Calculated properties

Within r2SCAN+rVV10, the band of the Hf-N stretch of N bonded to two C, Ge and Hf (mixed with the skeletal bend at N bonded to two C, Ge and Hf; skeletal bend at Ge bonded to three Ge and N; one mode per cell) at the reacting site after the step Hf(NMe2)4 → Hf(NMe2)3* + NMe2* on bare p(2x2) Ge(100) slab with buckled Ge–Ge dimers (1.3 nm² cell) (remark: not checked against measurements; the product may have lower forms) is found to have an out-of-plane IR intensity per cell of 1.6 km/mol.
Within DFT-r2SCAN, an O atom (bonded to 3 Ga at 1.84 to 1.91 Å) in a-In–Ga–Zn–O with cation ratio In:Ga:Zn = 1:2:1 (defect-free, quenched sample 5) (remark: such values missed their lab check; a learned potential made the glass) is found to have a ¹⁷O quadrupolar coupling constant C_Q of 4.31 MHz and a η (EFG) of 0.47.
Within harmonic transition-state theory on RPBE//rev-vdW-DF2, decomposition of adsorbed RhCl(PF₃)₂ to adsorbed RhCl(PF₃) and adsorbed PF₃ on Rh(111) with 15.9 preadsorbed Zn atoms per nm² (1.57 nm² cell) (remark: no saddle was found on the path; may be too fast, as any rise to the separated fragments isn't counted) is found to have a common logarithm of the reaction probability per molecule striking the surface from the gas at 300 °C of -1.4.
Within HSE06-D3(BJ)//r2SCAN+rVV10, the reaction O-AlCl2* + H2O → O-AlCl(OH)* + HCl (co-reactant's ligand exchange; following O-H* + AlCl3 → O-AlCl2* + HCl; the grafted Al is bonded to one O and one OH of the surface) on OH-terminated amorphous HfO₂ (6.7 OH nm⁻²) (1.19 nm² cell) (remark: not checked against measurements; one patch of a glass that a learned potential made) is found to have a pre-reaction adsorption energy (negative = energetically favorable) of -0.85 eV, a net energy change from isolated reactants to isolated products of 0.48 eV, a net energy change from isolated reactants to isolated products at the most favorable site examined of 0.44 eV, a ΔE_rxn from separated reactants to products still adsorbed on the surface of 0.04 eV and a desorption energy E_des of the gaseous product of 0.44 eV.
An O atom (neighbours Ga at 1.84 Å (which has 4 O), Zn at 2.07 Å (5 O), In at 2.14 Å (5 O)) in a-In–Ga–Zn–O with cation ratio In:Ga:Zn = 10:1:1 (defect-free, quenched sample 5, 1 eV broadening, energy scale calibrated to ZnO's measured peak) was studied in r2SCAN with a full core hole (remark: such values missed their lab check; a learned potential made the glass), where its X-ray absorption onset E_onset at the O K edge (0.25 Mb criterion) equals 531.81 eV, its spectral centroid Ec of the oxygen K-edge absorption in the range 528 to 548 eV equals 538.42 eV, its O K-edge XAS peak position (1st of 3 peaks) equals 534.6 eV, its E_peak (O K-edge XAS, 2nd of 3 peaks) equals 537.1 eV and its hν at O K-edge XAS peak 3 of 3 equals 544.6 eV.
Within r2SCAN+rVV10, the band of the Si-O stretch of OH bonded to Si (mixed with the bend of OH bonded to Si; motion of the slab's own bonds; the higher in wavenumber of 2 such; 2 modes per cell) at the reacting site after the step O-H* + SiMe3(OMe) → O-SiMe2(OMe)* + CH4 on (101) surface of α-cristobalite SiO₂ with 4.9 Q³ silanols/nm² (1.6 nm² cell) (remark: such values missed their lab check in r2SCAN+rVV10; the product may have lower forms) is found to have a harmonic vibrational frequency (intensity-weighted average) of 981 cm-1 and an ω_harm (D in place of H) of 949 cm-1.
Within DFT-r2SCAN, fluorine substituting for oxygen in amorphous indium gallium zinc oxide (In:Ga:Zn = 3:1:2) (at an O site originally bonded to Ga at 1.90 Å, In at 2.04 Å, In at 2.20 Å) (remark: a learned potential made the glass; not checked against measurements; one site in one model) is found to have a Fermi level, counted upwards from the conduction band minimum, at which the ion takes two electrons and parts into a neutral O vacancy and a distant ion (charge +1) of 0.87 eV.
The reaction Sn(OCH3)3* + F* + CH3OH(g) → Sn(OCH3)4* + HF(g) at a top Sn atom (originally bonded to 6 F) on SnF₄(001) slab (1.65 nm² cell) was studied in rev-vdW-DF2//r2SCAN+rVV10 (remark: not checked against measurements; a state may be metastable), where its reaction energy of the ligand's uptake equals 0.48 eV.
gaseous Ni((CH3)3CNH)Cl was studied in ωB97M-V//ωB97X-D3(BJ), where its ground-state spin multiplicity equals 3.
Within binary-encounter-Bethe (BEB) theory on G0W0 levels//ωB97X-D3(BJ), gaseous AsO2F (name: fluorodioxoarsenic) (remark: not checked against measurements) is found to have a total electron impact ionisation cross-section at 15 eV of 0.278 Å², a total electron impact ionisation cross-section at 20 eV of 1.48 Å², a total electron impact ionisation cross-section at 30 eV of 3.64 Å², a total electron impact ionisation cross-section at 50 eV of 5.87 Å², a total electron impact ionisation cross-section at 70 eV of 6.69 Å² and a total electron impact ionisation cross-section at 100 eV of 6.94 Å².
Within ωB97M-V with measured sublimation enthalpies, the reaction Ni(Me-amd)2(g) + BH3(g) → Ni(s) + BH2N(C(CH3)(NCH3))(CH3)(g) + HMe-amd(g) (HMe-amd: N,N'-dimethylacetamidine, Me-amd: N,N'-dimethylacetamidinate) (remark: this method missed its lab check) is found to have a change in enthalpy on reaction, ΔH, at 298 K of -2.87 eV.
An O atom (neighbours In at 2.10 Å (which has 5 O), In at 2.12 Å (4 O), Zn at 2.18 Å (4 O), In at 2.27 Å (5 O); 2.89 Å from the defect) at an O vacancy (charge 0; the missing O was bonded to 3 In and 1 Zn; nearest metals In at 1.2 Å, In at 2.2 Å, In at 2.4 Å, Zn at 2.6 Å and In at 3.6 Å) in amorphous In-Zn oxide (In:Zn = 2:1) was studied in DFT-r2SCAN (remark: such values missed their lab check; a learned potential made the glass; it may ionize in a larger cell), where its ¹⁷O quadrupolar coupling constant C_Q equals 1.78 MHz and its η (EFG) equals 0.64.
Within LAK on r2SCAN geometries, a Zn atom (bonded to 4 O; 3.41 Å from the defect) at an O vacancy with one H 3.5 Å away (charge -1; as H on metal; the missing O was bonded to 1 In, 1 Ga and 1 Zn; the metals nearest to the vacant site are Zn at 1.7 Å, In at 1.9 Å, In at 2.4 Å, Zn at 3.3 Å and In at 3.4 Å) in a-In–Ga–Zn–O with cation ratio In:Ga:Zn = 2:1:2 (remark: such values missed their lab check; a learned potential made the glass; it may ionize in a larger cell; metals trap two of the electrons, and in HSE06 such forms are almost never as stable as charge +1) is found to have a C_Q(⁶⁷Zn) of 22.4 MHz.
The reaction O-WCl4* + H2O → O-WCl3(OH)* + HCl (co-reactant's ligand exchange; following O-H* + WCl5 → O-WCl4* + HCl; the grafted W is bonded to one O of the surface) on hydroxylated α-Al₂O₃(0001) surface (15.3 bridging OH nm⁻²) (1.37 nm² cell) was studied in transition-state theory on HSE06-D3(BJ)//r2SCAN+rVV10 (remark: r2SCAN+rVV10 missed its lab check on barriers), where its log10 r (r in s⁻¹ per free site), from the gas phase at 1 Torr and 100 °C equals -2.4, its log10 r (r in s⁻¹ per free site), from the gas phase at 1 Torr and 200 °C equals -1.5, its log10 r (r in s⁻¹ per free site), from the gas phase at 1 Torr and 300 °C equals -1.0, its log10 r (r in s⁻¹ per free site), from the gas phase at 1 Torr and 400 °C equals -0.5, its log10(k/s⁻¹) from the adsorbed state at 100 °C equals 1.2 and its log10(k/s⁻¹) from the adsorbed state at 200 °C equals 3.5.
Mo migration by the vacancy mechanism in OsAl [Pm-3m] (on Al's site, paired with a vacancy of Al) was studied in DFT-r2SCAN (remark: not checked against measurements; activation energies built on it missed their lab check), where its 3D migration barrier equals 5.22 eV and its maximum saddle-point energy of the dopant-moving jumps, with the lowest dopant–vacancy pair as zero equals 5.22 eV.
Within transition-state theory with Eckart tunneling on ωB97M-V//ωB97X-D3(BJ), the gas-phase protolysis Cu(iPr-amd) + HN(CH3)2 → Cu(N(CH3)2) + HiPr-amd (HiPr-amd: N,N'-diisopropylacetamidine, iPr-amd: N,N'-diisopropylacetamidinate) (remark: this method missed its lab check on rates; in ωB97M-V at 300 °C it's limited by the products' separation, so only an upper bound; overstated, as the saddle lies below the reactants; the pair may be trapped as a complex) is found to have a decadic logarithm of the reaction rate constant in cm³ per molecule per second at 100 °C in the high-pressure limit of -19.9, a decadic logarithm of the reaction rate constant in cm³ per molecule per second at 200 °C in the high-pressure limit of -17.4, a decadic logarithm of the reaction rate constant in cm³ per molecule per second at 300 °C in the high-pressure limit of -15.8 and a decadic logarithm of the reaction rate constant in cm³ per molecule per second at 400 °C in the high-pressure limit of -14.6.
a V_N–2F complex near the Al₂O₃/Al₀.₂₅Ga₀.₇₅N(0001) interface (1.5 Å into the Al0.25Ga0.75N from interface 1, the Ga face, (0001), of Al0.25Ga0.75N against Al2O3) was studied in TASK (remark: one site in one model; includes a wider rearrangement of the stack; the same calculation in HSE06 missed its lab check), where its +1/-1 trap level above the Al₀.₂₅Ga₀.₇₅N valence band edge equals 2.67 eV.
Within ωB97X-D3(BJ), the reactant complex of the gas-phase ligand exchange ScCp2Cl + Al(CH3)3 → Sc(CH3)Cp2 + Al(CH3)2Cl (singlet) is found to have an entropy difference ΔS vs. free reactants (298 K, 1 bar) of -204.5 J/(mol K), a C···Al separation in the additional bonding contact between the reactants of 2.31 Å, a C-Al MBO (additional reactant–reactant bond) of 0.30 and a net Hirshfeld charge on the first reactant moiety of 0.07 e.
Within RPBE on r2SCAN geometries, Cu on Ta's site at the coherent twin boundary on (112) in Ta [Im-3m] (after sliding sideways from the ideal structure) (remark: not checked against measurements; the reference site may not be converged) is found to have a segregation energy at the site closest to the fault plane (negative = bound) of -0.041 eV and an E_seg at the most stable site near the fault, negative for binding of -0.054 eV.
Within HSE06//r2SCAN+rVV10, the removal of one surface atom as H2O(g) on HBr-adsorbed anatase TiO₂(001) (5.5 HBr/nm², initially bare) (1.28 nm² cell) (remark: not checked against measurements; a rebuilt layer, which a real surface needn't reach; an upper bound; the starting surface has a lower form) is found to have an E_removal (easiest site found, any ligands from the surface) of 0.75 eV.
Within DFT-r2SCAN, I bound to a monovacancy in tungsten [Pm3̄n, cubic] (the lowest of the inequivalent W sites, I next to 14 W, including the vacancy's formation, I taken from HI with release of H2) (remark: not checked against measurements) is found to have a solution energy E_sol excluding zero-point energy of 5.25 eV and a heat of solution with zero-point correction of 5.27 eV.
The band of the C-C stretch of CH bonded to two C and Ru (the lower in wavenumber of 2 such; one mode per cell) at the reacting site after the step RuCp2 → Ru(C5H5)* + C5H5* on bare Mo(110) surface (1.1 nm² cell) was studied in DFT-PBEsol (remark: the product may have lower forms), where its bond length averaged over the stretching bonds equals 1.427 Å.
Within r2SCAN on HSE06 geometries, a B–F defect pair (B_{Si}–F_{O}) in disilicon dinitride oxide [Cmc2₁, orthorhombic] (charge -1, spin 1/2, about C1 symmetry, nucleus: N with 3 Si at 1.69 to 1.91 Å, 1.91 Å from the atom with the most spin) (remark: this charge is never the stable one; in a test radical the isotropic part was over 25% off the all-electron value) is found to have an isotropic hyperfine parameter A_iso of ¹⁴N of 81.2 MHz and a nitrogen-14 anisotropic hyperfine parameter (A∥ − a)/2 of 4.50 MHz.
Within DFT (LDA), AlN in the layered hexagonal phase constrained flat, with anion-site O at 6.25% and compensating cation vacancies at 2.08% of cation sites (clamped to the wurtzite phase's (0001) plane at -1% biaxial strain, Al47N45O3 cell) (remark: not checked against measurements) is found to have an energy above the wurtzite film of 452.1 meV per formula unit.
the nitrogen-vacancy–fluorine complex near the interface of Si₃N₄-capped polar Al₀.₂₅Ga₀.₇₅N (1.4 Å into the Al0.25Ga0.75N from interface 1, the metal face, (0001), of Al0.25Ga0.75N against Si3N4) was studied in DFT-HSE06 (remark: one site in one model; not checked against measurements), where its Eb (>0 bound) vs. interstitial F at 6.0 Å in Al₀.₂₅Ga₀.₇₅N, EF = E_VBM(Al₀.₂₅Ga₀.₇₅N) equals 6.17 eV, its energy to release F into an interstitial site 6.0 Å into Al₀.₂₅Ga₀.₇₅N, Fermi level mid-gap in Al₀.₂₅Ga₀.₇₅N equals 3.74 eV and its binding energy of F (positive for bound) referenced to the F interstitial 6.0 Å deep in Al₀.₂₅Ga₀.₇₅N, EF at the conduction-band minimum of Al₀.₂₅Ga₀.₇₅N equals 1.15 eV.
An O atom (bonded to 3 Ga at 1.81 to 1.95 Å) in a-In-Ga-O (cation ratio In:Ga = 1:5) (defect-free, quenched sample 4) was studied in DFT-r2SCAN (remark: such values missed their lab check; a learned potential made the glass), where its ¹⁷O quadrupolar coupling constant C_Q equals 4.75 MHz and its η (EFG) equals 0.60.
the reaction SiH2I2* → SiH2I* + I* on Ni/Si-terminated NiSi(111) precovered with 2.6 PF3 per nm² (1.16 nm² cell) was studied in RPBE//rev-vdW-DF2 (remark: it may split as it lands; the layer rearranges into a higher form than its reference, and a lower one may exist; the reactant is unbound in this method, so this means little), where its transition-state energy relative to the adsorbed reactant equals 0.95 eV.
Within PBEsol on HSE06 geometries, Al-site Ni (Ni_{Al}) in aluminum nitride (charge 0, spin 3/2, about C3v symmetry, nucleus: Ni with 4 N at 1.93 to 1.95 Å, part of the defect and with the most spin) is found to have a Voronoi atomic spin population ρ of 1.711 electrons.
outward diffusion of Cl at the Ti(0001) surface (1.9 Cl atoms/nm², from its most stable site 2.15 to 4.3 Å deep to that up to 2.15 Å deep) was studied in r2SCAN+rVV10 on rescaled rev-vdW-DF2 geometries (remark: not checked against measurements; magnetic, but relaxed without spin; a whole plane shifted sideways, so it may depend on the slab's size; not the effective barrier, as the route passes a lower minimum that would trap the atom), where its energy of the saddle point relative to the starting site, without zero-point energy equals 1.75 eV.
AlH(CH3) adsorbed on Al-terminated RuAl(100) precovered with 3.1 (Cp) per nm² (1.61 nm² cell) was studied in rev-vdW-DF2, where its adsorbate net charge from Bader charge analysis equals 0.40 e, its Δφ on adsorption equals -0.16 eV and its wavenumber of the stiffest harmonic adsorbate mode equals 3003 cm-1.
Within r2SCAN+rVV10, a free-standing (100) film of 6 cation layers cut from polar orthorhombic (Pca21) Hf0.5Zr0.5O2 (polar axis c, Hf and Zr in alternate planes, with 2 HCl taken up on each face per 26 Å² cell) (remark: not checked against measurements; the bare film is only metastable) is found to have an adsorption energy per HCl relative to the bare film (negative if favorable) of -1.522 eV.
Within DFT-HSE06, Au on Sn's site in rutile SnO2 [P42/mnm] (net spin 0 μB at charge +1 and 1 μB at charge 0) (remark: such energies were too low in their lab check) is found to have a vertical photoionization energy for electron emission from charge state 0 of 2.12 eV and a vertical emission energy for radiative capture of a hole by the defect in charge state 0 of 0.74 eV.